Computed values

| Crystal | Symmetry | Theory | Average volume per atom [Å^3/atom] |
|---|---|---|---|
| Hf2CN | R-3m, no. 166 | PET-MAD-S 1.6 (machine-learned potential) | 12.1 |